Simulation summary

[an independent-particle absorption spectrum (r2SCAN+rVV10, shifted to HSE06's gap)] NaAs2F7 in Imm2, gap: HSE06, wavelength: 589, thickness: 500: calculated absorption onset relative to the band gap = 0.44 eV, polarization-dependent absorption edge shift = 0.20 eV, α at λ = 589 nm = 0.00 per μm, photovoltaic efficiency limit for an absorber thickness of 500 nm = 0.0 %, real refractive index (589 nm) = 1.61, birefringence Δn at 589 nm = 0.151
[an independent-particle absorption spectrum (r2SCAN+rVV10, shifted to HSE06's gap)] Pd3KBr7 in R3, gap: HSE06, wavelength: 589, thickness: 500: calculated absorption onset relative to the band gap = 0.10 eV, polarization-dependent absorption edge shift = 0.01 eV, α at λ = 589 nm = 0.00 per μm, photovoltaic efficiency limit for an absorber thickness of 500 nm = 18.5 %, real refractive index (589 nm) = 3.30, birefringence Δn at 589 nm = 0.529
[an independent-particle absorption spectrum (r2SCAN, shifted to HSE06's gap)] beryllium carbonate in Ama2, gap: HSE06, wavelength: 589, thickness: 500: calculated absorption onset relative to the band gap = 0.24 eV, polarization-dependent absorption edge shift = 0.37 eV, α at λ = 589 nm = 0.00 per μm, photovoltaic efficiency limit for an absorber thickness of 500 nm = 0.0 %, real refractive index (589 nm) = 1.56, birefringence Δn at 589 nm = 0.144
[an independent-particle absorption spectrum (r2SCAN, shifted to HSE06's gap)] MoKCs2F6 in Fm-3m, gap: HSE06, wavelength: 589, thickness: 500: calculated absorption onset relative to the band gap = 0.11 eV, polarization-dependent absorption edge shift = 0.01 eV, α at λ = 589 nm = 0.00 per μm, photovoltaic efficiency limit for an absorber thickness of 500 nm = 0.0 %, real refractive index (589 nm) = 1.54, birefringence Δn at 589 nm = 0.000